With harmonic transition-state theory on r2SCAN+rVV10//rev-vdW-DF2, we obtain for the elementary step AlHCl2* + * → AlHCl* + Cl* on Rh(111) (remark: the same calculation in rev-vdW-DF2 missed its lab check on barriers; a bond is so stretched that an adsorbate may be little more than its pieces; the slab's lower magnetic state isn't used) a log10(k_rev/s⁻¹) at 300 °C, per site at unit coverages of 9.2.
Calculations on the reaction Al(CH3)3Cl* → Al(CH3)2Cl* + CH3* on Ru(0001) with harmonic transition-state theory on rev-vdW-DF2 (remark: this method missed its lab check on barriers; the path may not begin at the reactant's pose; only an estimate, as no saddle converged; further bonds break past the saddle) yield a log10(k_rev/s⁻¹) at 300 °C, per site at unit coverages of 1.9.
With harmonic transition-state theory on r2SCAN+rVV10//rev-vdW-DF2, we obtain for the reaction OH* → H* + O* on Si-terminated tetragonal MoSi2(112) precovered with 14.5 O per nm² (in-plane cell area 1.24 nm²) (remark: the same calculation in rev-vdW-DF2 missed its lab check on clean surfaces' barriers; the surface itself rearranges; the layer has a lower arrangement that the search missed; counts from the reactant's rearranged layer; the top may be too high, as its layer is in a higher form than the reactant's; may include a further rebuilding of the surface) a log10(k_rev/s⁻¹) at 300 °C, per site at unit coverages of 1.1.
Calculations on the reaction AlI3* + CuI* → AlI4* + Cu* on Al-terminated θ-CuAl2(001) with harmonic transition-state theory on RPBE//rev-vdW-DF2 (remark: an adsorbate has partly split; the surface itself rearranges; further bonds break past the saddle) yield a log10(k_rev/s⁻¹) at 300 °C, per site at unit coverages of 8.3.
With harmonic transition-state theory on RPBE//rev-vdW-DF2, we obtain for decomposition of adsorbed CHC to adsorbed CH and adsorbed atomic carbon on Si-terminated TaSi2(10-12) (remark: the surface itself rearranges) a log10(k_rev/s⁻¹) at 300 °C, per site at unit coverages of 7.6.
Calculations on the reaction RuO4* → RuO3* + O* on Al-terminated RuAl(100) precovered with 16.7 O per nm² (1.07 nm² cell) with harmonic transition-state theory on rev-vdW-DF2 (remark: this method missed its lab check on clean surfaces' barriers; the surface itself rearranges; the layer rearranges into a lower form than its reference; an adsorbed state may be short-lived; the layer has a lower arrangement that the search missed; may be too fast, as any rise to the separated fragments isn't counted; a reactant or product has no intact minimum) yield a log10(k_rev/s⁻¹) at 300 °C, per site at unit coverages of -8.2.
With harmonic transition-state theory on rev-vdW-DF2, we obtain for TiF2* dissociation into TiF* and F* on the Si-terminated C49-TiSi2(021) surface (a < c < b) (remark: this method missed its lab check on barriers) a log10(k_rev/s⁻¹) at 300 °C, per site at unit coverages of 8.0.
Calculations on H transfer from adsorbed SiH3OC(CH3)(CHC(CH3)(O)) to the Si-terminated PtSi(011) surface (lattice constants b < a < c) to give SiH2OC(CH3)(CHC(CH3)(O))* and H* with harmonic transition-state theory on optB88-vdW//rev-vdW-DF2 (remark: the same calculation in rev-vdW-DF2 missed its lab check on barriers) yield a log10(k_rev/s⁻¹) at 300 °C, per site at unit coverages of 1.6 and a log₁₀ of the surface reaction probability per collision from the gas phase at 300 °C of 0.0.